compound & space group & system & method & remark & result \\
\hline
antipolar orthorhombic (Pbca) HfO2 with Ba on 9.38% of the cation sites and compensating vacancies on 4.69% of the O sites & - & stress-free, one quasi-random Hf29Ba3O61 cell & r2SCAN+rVV10 & - & average Bader charge of Ba 1.54 e; average Bader charge of Hf 2.71 e; average Bader charge of O -1.36 e \\
bare W(110) & - & F atom (in F5Mo; bonded to Mo) of the adsorbed product of the step MoF6 → MoF5* + F*, coverage 0.88 per nm² & RPBE ΔSCF on r2SCAN+rVV10 geometries & not checked against measurements; the product may have lower forms & ΔE_B(F 1s) relative to Mo-bonded F in MoF6 gas with the surface's pre-adsorption work function added -5.55 eV \\
amorphous Ta2O5 with 4.7 OH per nm² & - & reaction O-[C5H13O2Si]* + Ru(EtCp)2 → O-Ru(EtCp)* + [C5H13O2Si]EtCp (Ru(EtCp)2 = bis(ethylcyclopentadienyl)ruthenium) at a full inhibitor layer of trimethoxy(propyl)silane (bound by Si(nPr)(OMe)3 + H* → SiC5H13O2* + CH4O; 1.6 per nm²), less one molecule per cell,, 1.27 nm² cell & optB88-vdW//r2SCAN+rVV10 & not checked against measurements; from a constrained structure, not a true saddle; one patch of a glass that a learned potential made; the slab has a lower form & transition-state energy relative to the separated reactants 3.99 eV; activation energy from the adsorbed state 5.33 eV \\
low-density a-InGaZnO4 (ρ = 4.75 g/cm³) & - & Ga atom (bonded to 4 O; 3.76 Å from the defect) at an O vacancy holding one H (charge -1; as H on metal; the missing O was bonded to 2 In and 1 Ga; nearest metals Ga at 1.7 Å, In at 1.9 Å, Ga at 3.3 Å, Zn at 3.6 Å and In at 3.7 Å) & HSE06 on r2SCAN geometries & such values missed their lab check; a learned potential made the glass; it may ionize in a larger cell; metals trap two of the electrons, and in HSE06 such forms are almost never as stable as charge +1 & NQCC C_Q for Ga-71 -29.1 MHz \\
amorphous InGaO_x (In/Ga = 1/5) & - & O atom (bonded to 2 In and 2 Ga; 3.91 Å from the defect) at interstitial H (charge -1; as H on metal; nearest metals Ga at 1.5 Å, Ga at 2.5 Å, In at 2.5 Å, Ga at 3.0 Å and Ga at 3.2 Å) & LAK on r2SCAN geometries & such values missed their lab check; a learned potential made the glass; usually not the lowest form at this charge; includes a lasting rearrangement of the glass; the sign means little, as η is near 1 & oxygen-17 quadrupolar coupling C_Q 3.28 MHz \\
missing O atom near the interface of amorphous ZrO2 with amorphous Al2O3 & - & 1.8 Å into the amorphous ZrO2 from interface 1, total charge +1, reaction: H in the O vacancy → the vacancy + H on a nearby anion & HISS & one path at one site in one model; an end point may not be fully relaxed; the products have a lower arrangement; not checked against measurements & reverse reaction barrier 0.24 eV \\
gas-phase reaction Ag(hfac) → Ag + hfac & - & hfac: hexafluoroacetylacetonato & a collision-limit estimate on ωB97M-V//PBE0-D3(BJ) & not checked against measurements & upper limit of log10 k∞ (k∞ in s⁻¹) at 200 °C -15.3; upper limit of log10 k∞ (k∞ in s⁻¹) at 300 °C -9.6; upper limit of log10 k∞ (k∞ in s⁻¹) at 400 °C -5.6 \\
MgAl2O4 spinel & Fd-3m & Cr on Mg's site & DD-RSH-CAM & a charge may not be stable; the carriers may be the host's own; this method missed its lab check & highest stable charge state 4 e \\
zincblende Al0.67Sc0.33N with 2.08% Y cation substitution & - & stress-free, one quasi-random Al31Sc16YN48 cell & GGA-PBEsol & the same calculation in HSE06 missed its lab check & theoretical energy gap (counting any defect levels) 2.6 eV \\
SiMe3(NHSiMe3) adsorbed on bare Si0.5Ge0.5(100), with buckled dimers (p(2×2)) & - & coverage 0.82 per nm², intact & ωB97M-V//r2SCAN+rVV10 & the same calculation in r2SCAN+rVV10 missed its lab check; one random arrangement of the alloy & E_ads (negative for stable adsorption) -1.26 eV \\
otherwise H-covered AlN(0001) & - & reaction NH2* + H* → NH3(g) (recombinative desorption) at two neighbouring top atoms (Al-NH2 and Al-H), H on three top atoms in four, 1.00 nm² cell & r2SCAN+rVV10 & its k-points omit Γ, so the gap may be too wide; the surface rearranged as it relaxed & ε_HOMO of the starting slab relative to the vacuum level -7.56 eV; lowest unoccupied orbital energy of the unreacted slab on the vacuum scale -3.36 eV; slab HOMO energy vs. vacuum after reaction (any gas-phase product removed) -5.61 eV \\
hydrolysis of the Si–O bond in the SiO2 cluster model Si(OH)3-OSi(OH)3 by H2O in aqueous solution & - & 1 further explicit water, in pure water, associative path & DLPNO-CCSD(T)/CBS//B3LYP-D4 plus ωB97M-V/SMD solvation & this method missed its lab check & Gibbs free energy barrier at 25 °C (largest rise from the reactants or any preceding minimum) 117.2 kJ mol⁻¹; base-10 logarithm of the per-bond Eyring rate (s⁻¹) in neat water at 25 °C -7.7 \\